Simulation summary

crystal  symmetry  case  theory  remark  γ_surf [J/m²]
W3GeSi5  Fmm2, No. 42  (010) slab, slab thickness = 20.7 Å  SevenNet-l3i5 (machine-learned potential)  -  1.68
MgTiN2  Pnma  (001) surface, 7.1 Å film  r2SCAN  doubtful: it includes the strain energy of another functional's geometry  1.58
wurtzite AlN  P63mc  (10-10) surface, 8.1 Å film  PW91  doubtful: it includes the strain energy of another functional's geometry  2.11
LaCu2  P6/mmm, No. 191  (10-11) slab, slab thickness = 13.2 Å  SevenNet-0 (machine-learned potential)  -  0.72
WC-type NbN  P-6m2  (11-20) surface, 7.3 Å film  r2SCAN+rVV10  doubtful: it includes the strain energy of another functional's geometry  3.53
InAlCTe  R3m  (11-20) surface, 7.7 Å film  PBE  doubtful: it includes the strain energy of another functional's geometry  0.64
CoNiCu  P3m1, No. 156  (11-20) slab, slab thickness = 3.7 Å  PBEsol  -  2.49
perovskite BaZrS3  Pnma, No. 62  (001) slab, slab thickness = 10.6 Å  MACE-MPA-0 (machine-learned potential)  -  0.47
PtPd  I4_1/amd, No. 141  (110) slab, slab thickness = 9.8 Å  PBE  -  1.78
β-MoB2  R-3m  (11-20) surface, 9.0 Å film  PBEsol  -  3.39
Al3As2Sb  P3m1, No. 156  (11-20) slab, slab thickness = 10.3 Å  vdW-DF2  doubtful: it includes the strain energy of another functional's geometry  0.62
W3Ge2Si4  C2/m, No. 12  (010) slab, slab thickness = 6.8 Å  PBE  doubtful: it includes the strain energy of another functional's geometry  2.09
Ta3Mo3N4  P4mm, No. 99  (110) slab, slab thickness = 6.4 Å  PBEsol  -  2.37
RuIrGaAl  P4mm  (110) surface, 4.2 Å film  PBEsol  -  2.32
TaWO4  Cmmm, No. 65  (100) slab, slab thickness = 10.5 Å  PBE  doubtful: it includes the strain energy of another functional's geometry  1.45
AgBiS2  R-3m, No. 166  (11-20) slab, slab thickness = 4.0 Å  PBE  doubtful: it includes the strain energy of another functional's geometry  0.24